DFT results

We ran DFT-PBE on RuRhAgCu in F-43m (on the lattice of RuRhAgAl) and found that its magnetic moment per atom is 0.4 μB per atom.
We ran DFT-PBEsol on SrCd2As2 in P-3m1 (remark: without LO-TO splitting) and found that its highest Γ-point phonon frequency is 170 cm^-1.